## NiIrO4 in I4_1md, #109, 193Ir Mössbauer spectrum
r2SCAN meta-GGA results
isomer shift against Ir metal (Ir): 0.20 mm/s

## La2IrZn2 in C2/m, 193Ir Mössbauer spectrum
r2SCAN meta-GGA results
isomer shift against Ir metal (Ir): 2.01 mm/s

## CaIrCuSi2 in I-4m2, #119, 193Ir Mössbauer spectrum
r2SCAN meta-GGA results
isomer shift against Ir metal (Ir): 0.50 mm/s

## YIr2Ga3 in Cmcm, #63, 193Ir Mössbauer spectrum
r2SCAN meta-GGA results
isomer shift against Ir metal (Ir): -0.22 mm/s

## BaNiIrZn in R3m, #160, 193Ir Mössbauer spectrum
r2SCAN meta-GGA results
isomer shift against Ir metal (Ir): 0.86 mm/s

## TaMoIr2 in P4/mmm, #123, 193Ir Mössbauer spectrum
r2SCAN meta-GGA results
isomer shift against Ir metal (Ir): 0.95 mm/s

## YScIr2 in Fm-3m, #225, 193Ir Mössbauer spectrum
r2SCAN meta-GGA results
isomer shift against Ir metal (Ir): 1.16 mm/s
quadrupole splitting (Ir): 0.00 mm/s

## Y2Fe2Rh2IrB4 in Fmmm, 193Ir Mössbauer spectrum
r2SCAN meta-GGA results
isomer shift against Ir metal (Ir): 0.97 mm/s